{"compound": "VPd3", "space_group": "Pm-3m", "system": "Ce substituting for V, 1 in 8", "method": "DFT-HSE06", "near-Fermi-level density of states (DOS, window half-width ≈ 0.4 eV) [states/eV per atom]": 0.434, "spin polarisation in the vicinity of the Fermi level [%]": 20.70, "net spin magnetic moment per cell [Bohr magnetons]": 13.65, "largest on-site spin moment [Bohr magnetons]": 2.075}
{"compound": "Ti2NbCo4Ge4", "space_group": "Immm, #71", "method": "DFT-r2SCAN", "near-Fermi-level density of states (DOS, window half-width ≈ 0.4 eV) [states/eV per atom]": 0.676, "enthalpy of mixing ΔH_mix from the Immm end members Ti3Co4Ge4 and Nb3Co4Ge4 [meV atom⁻¹]": -6.605}